Simulation summary

HSE06 on r²SCAN geometries gives an O atom (bonded to 1 In and 3 Zn; 3.92 Å from the defect) at an O vacancy (charge 0; the missing O was bonded to 1 In and 3 Zn; nearest metals In at 1.4 Å, Zn at 1.7 Å, Zn at 2.1 Å, Zn at 2.4 Å and Ga at 3.7 Å) in a-InGaZnO4 (cooling rate 270 K/ps) (remark: such values missed their lab check; a learned potential made the glass) a ¹⁷O quadrupole coupling C_Q (eQV_zz/h) of 2.85 MHz.